TiZrO₄ in No. 119, (001) plane strained biaxially by -1% by r2SCAN meta-GGA => hole mass (harmonic mean over directions) 3.041 m_e, energy relative to the unstrained cell 2.196 meV/atom, mean in-plane stress, positive in tension -2.739 GPa
Cs₃SbAsBr₉ in No. 156, at the lattice parameters of Cs₃SbAsI₉ by GGA-PBE => hole mass (harmonic mean over directions) 2.926 m_e
MgRbCsSe₂ in No. 115 by DFT-LDA => hole mass (harmonic mean over directions) 2.115 m_e, shear modulus (Hill average) 10.91 GPa, Young's modulus (Hill average) 28.93 GPa, elastic constant C11 37.99 GPa, elastic constant C12 25.83 GPa
LaSi₂NbO₈ in No. 119, (100) plane strained biaxially by +2.4% by DFT-LDA (remark: doubtful) => hole mass (harmonic mean over directions) 1.112 m_e
NbTaY₃La₃O₁₄ in No. 1, (001) plane strained biaxially by +1.6% by SCAN => hole mass (harmonic mean over directions) 2.078 m_e
SnGeSeTe in No. 26, +2% equibiaxial strain in (100), other strain components zero by rev-vdW-DF2 (remark: doubtful: the gap is so narrow that the bands may be inverted) => hole mass (harmonic mean over directions) 0.224 m_e
ZrHf₄Se₁₀ in No. 164, +2.4% equibiaxial strain in (0001), other strain components zero by PBE+D3(BJ) => hole mass (harmonic mean over directions) 0.442 m_e, energy relative to the unstrained cell 11.75 meV/atom, mean in-plane stress, positive in tension 3.133 GPa
Sr₃SbCl₃ in No. 221 by GGA-PBEsol => hole mass (harmonic mean over directions) 0.327 m_e, shear modulus (Hill average) 18.99 GPa, Young's modulus (Hill average) 47.09 GPa, elastic constant C11 74.78 GPa, elastic constant C12 7.80 GPa